DFT results

Mg2AuAg in P4/mmm, neutral Ag vacancy, 32-atom cell by DFT-PBEsol -> density of states within about 0.4 eV of the Fermi level 0.289 states/eV per atom